methyl-terminated amorphous SiO2 with residual OH (2.8 Si-CH3 and 1.4 OH per nm²), a model of SiOCH, tetrakis(dimethylamido)hafnium adsorbed on a full inhibitor layer of (dimethylamino)trimethylsilane (bound by SiMe3(NMe2) + H* → SiC3H9* + C2H7N; 0.7 per nm²), 1.45 nm² cell, gas at 10 Pa by transition-state theory on r2SCAN+rVV10 (remark: not checked against measurements; one patch of a glass that a learned potential made; the slab may have a lower form; with estimated vibrations) -> log10 of the equilibrium fractional coverage by the intact molecule, ignoring reactions (250 °C) -7.8
amorphous Si3N4, surface groups: 4.3 NH2/nm² + 4.3 NH/nm², methoxo(methyl)bis(methylcyclopentadienyl)hafnium adsorbed on a full inhibitor layer of acetic acid (bound by AcOH + NH2* → C2H3O2* + NH3; 4.3 per nm²), 1.16 nm² cell, gas at 10 Pa by transition-state theory on HSE06-D3(BJ)//r2SCAN+rVV10 (remark: not checked against measurements; one patch of a glass that a learned potential made; the slab has a lower form; with estimated vibrations) -> log10 of the equilibrium fractional coverage by the intact molecule, ignoring reactions (250 °C) -7.4